First-principles data

Calculations on InGaSb2 (P3m1, trigonal) ([11-20] axis strained uniaxially by -1%) with PET-OMat-S (machine-learned potential) (remark: without LO-TO splitting) yield a highest Γ-point phonon frequency of 191 cm⁻¹.

Calculations on half-Heusler NbFeSb with PET-OMat-S (machine-learned potential) (remark: without LO-TO splitting) yield a highest Γ-point phonon frequency of 268 cm⁻¹.